First-principles data

When EuO [Fm-3m, no. 225] (-0.5% [111] uniaxial strain) is calculated with MACE-MPA-0 (machine-learned potential), the E<sub>strain</sub> is 0.191 meV/atom and the applied uniaxial stress (σ > 0 for tension) is -0.745 GPa.

We ran PET-OMat-S (machine-learned potential) on CoPtGeSi [Pm, no. 6] (+1.5% biaxial strain in (001), no Poisson relaxation) and found that its E<sub>strain</sub> is 7.449 meV/atom and its avg. in-plane stress (+ = tension) is 5.373 GPa.

We ran GFN1-xTB (tight binding) on Pb<sub>3</sub>SnSeTe<sub>3</sub> [P4/mmm, no. 123] (-1% [110] uniaxial strain) and found that its E<sub>strain</sub> is 2.897 meV/atom and its applied uniaxial stress (σ > 0 for tension) is -3.371 GPa.

We ran SevenNet-l3i5+D3(BJ) (machine-learned potential) on HfSSe [P21/m] (-1.6% uniaxial strain along [001]) and found that its E<sub>strain</sub> is 1.832 meV/atom and its applied uniaxial stress (σ > 0 for tension) is -1.568 GPa.

We ran PBE on InGaAlSb<sub>3</sub> [P3m1, no. 156] (+2.4% [11-20] uniaxial strain) and found that its E<sub>strain</sub> is 3.375 meV/atom and its applied uniaxial stress (σ > 0 for tension) is 1.422 GPa.

We ran MACE-MPA-0 (machine-learned potential) on SrCaHfAlO<sub>6</sub> [F-43m, no. 216] (-4.5% biaxial strain in (001), no Poisson relaxation) and found that its E<sub>strain</sub> is 66.06 meV/atom and its avg. in-plane stress (+ = tension) is -21.55 GPa.

We ran MACE-MPA-0 (machine-learned potential) on Fe3CoNi8 [Pmmm] (-3.6% biaxial strain in the (001) plane) and found that its E<sub>strain</sub> is 30.38 meV/atom and its avg. in-plane stress (+ = tension) is -13.22 GPa.

We ran SevenNet-l3i5 (machine-learned potential) on YSc<sub>2</sub>AlN<sub>4</sub> [Cm, no. 8] ((001)-plane biaxial strain: -1%) and found that its E<sub>strain</sub> is 2.688 meV/atom and its avg. in-plane stress (+ = tension) is -3.635 GPa.

We ran MACE-MPA-0 (machine-learned potential) on Ta2Si [I4/mcm] (+2% biaxial strain in the (100) plane) and found that its E<sub>strain</sub> is 13.76 meV/atom and its avg. in-plane stress (+ = tension) is 6.727 GPa.

We ran PBE on K<sub>3</sub>Na<sub>2</sub>Cl<sub>5</sub> [Immm, no. 71] (+1% [010] uniaxial strain) and found that its E<sub>strain</sub> is 0.343 meV/atom and its applied uniaxial stress (σ > 0 for tension) is 0.361 GPa.

When In<sub>2</sub>GaAlAs<sub>4</sub> [Cm, no. 8] (sheared by +3% between the [100] and [010] axes) is calculated with MACE-MPA-0+D3(BJ) (machine-learned potential), the E<sub>strain</sub> is 1.220 meV/atom and the shear stress is 0.513 GPa.

We ran PBEsol on Zn2Te3O8 [C2/c] (+1% biaxial strain in the (001) plane) and found that its E<sub>strain</sub> is 0.787 meV/atom and its avg. in-plane stress (+ = tension) is 1.038 GPa.

When Ge<sub>3</sub>Si<sub>5</sub> [P3m1, no. 156] (sheared by +3.6% between the [1-100] and [11-20] axes) is calculated with PBE, the E<sub>strain</sub> is 5.125 meV/atom and the shear stress is 2.004 GPa.

We ran r2SCAN on Li<sub>2</sub>AgSb [Cmcm, no. 63] (+2.4% biaxial strain in (001), no Poisson relaxation) and found that its E<sub>strain</sub> is 4.779 meV/atom and its avg. in-plane stress (+ = tension) is 1.460 GPa.

We ran rigid-ion Morse (force field) on ZrSi2O6 [C222] (+3% biaxial strain in the (010) plane) and found that its E<sub>strain</sub> is 11.02 meV/atom and its avg. in-plane stress (+ = tension) is 3.321 GPa.

We ran MACE-MPA-0+D3(BJ) (machine-learned potential) on NaY<sub>2</sub>CuS<sub>4</sub> [Cmcm, no. 63] (+0.75% [001] uniaxial strain) and found that its E<sub>strain</sub> is 0.325 meV/atom and its applied uniaxial stress (σ > 0 for tension) is 0.666 GPa.